{"compound": "orthorhombic BrClLuScTe2", "space_group": "Pmm2, #25", "method": "r²SCAN+D3(BJ)", "crystallographic density Dx [g/cc]": 5.266, "⟨dNN⟩ [Å]": 2.739, "a-axis lattice constant [Å]": 3.992, "length of lattice vector b [Å]": 5.885, "cell length c [Å]": 7.927, "average Te-site bond length (4 nearest neighbors) [Å]": 2.956}
{"compound": "tetragonal Mo2Si8TiW", "space_group": "P4/mmm, #123", "method": "MS0", "ΔEf [eV atom⁻¹]": -0.2}
{"compound": "rhombohedral Cd2Mg3S3Se2", "space_group": "R3m, #160", "method": "PET-MAD-S 1.6 (machine-learned potential)", "V/N [Å³ per atom]": 25}
{"compound": "rhombohedral Nb4Ti", "space_group": "R-3m, #166", "method": "DFT-PBEsol", "bulk elastic modulus [GPa]": 167}
{"compound": "cubic MgNbNiZn", "space_group": "F-43m, #216", "method": "DFT-HSE06", "remark": "doubtful: it includes the strain energy of another functional's geometry", "ΔEf [eV atom⁻¹]": 0.0}
{"compound": "trigonal GaGe2Ni9", "space_group": "P-3m1, #164", "method": "DFT (LDA)", "magnetic moment [Bohr magnetons per atom]": 0.0}
{"compound": "NaS", "space_group": "P-1", "method": "TASK", "theoretical minimum direct band gap [eV]": 2.802}
{"compound": "tetragonal AlGa2Ti", "space_group": "I4/mmm, #139", "method": "DFT-PBEsol", "orientationally averaged ρλ figure of merit [10⁻¹⁶ Ω m²]": 14.54, "(ρλ)_ab [10⁻¹⁶ Ω m²]": 14.61, "c-axis resistivity–mean free path product [10⁻¹⁶ Ω m²]": 14.40, "Voigt-Reuss-Hill Poisson ratio ν_VRH": 0.193, "longitudinal acoustic velocity (polycrystalline average) [km s⁻¹]": 6.233, "transverse acoustic velocity vT in polycrystalline form [km s⁻¹]": 3.844}